## SrSc2Te4 (Pnma)
HSE results
theoretical Eg: 1.1 eV

## B2Mg2Rh5V (#127)
r²SCAN results
incompressibility: 207 GPa

## NY2 (#166)
Meep, on r²SCAN results
wire-grid PER at 365 nm: 11.0 dB
wire-grid transmission for the passed polarisation at 365 nm: 67 %

## GaN
r²SCAN+D4 results
mass per unit volume: 6.15 g/cm^3
signed distance to the hull of all other phases (positive above): -681 meV/atom
experimental value: density 6.1 g/cm³ (298 K)

## zircon-type HfO4Si
G₀W₀@r²SCAN (with r²SCAN's spin-orbit coupling added) results
theoretical G0W0+SOC direct band gap: 8.61 eV
theoretical direct QP gap minus fundamental QP gap (G_0W_0, SOC included): 0.37 eV

## GeInTe (#166)
Slack's formula on r²SCAN+rVV10's elastic constants results
κL (Slack, 300 K): 3.5 W m-1 K-1

## RbSe2Tb (#166), gap: HSE06, wavelength: 354, period: 100, width: 30, height: 150
r²SCAN with the gap of HSE06, with independent particles results
film refractive index at 354 nm: 3.08
film k at 354 nm: 0.20

## Ga3O7P(01-11) surface (#160)
r²SCAN+rVV10 results
E_surf: 1.7 J/m²

## LiTi4N4 (I4/m)
r²SCAN, from the Fermi surface results
average plasma frequency: 4.45 eV

## Ag2GaInS4 (#82)
r²SCAN+rVV10 results
incompressibility: 67 GPa

## Heusler Co2MnSi(100) surface (#225)
r²SCAN results
E_surf: 2.6 J/m²

## Cu2S2Se2SiZn (#5)
r²SCAN results
conduction-band effective mass: 0.20 m0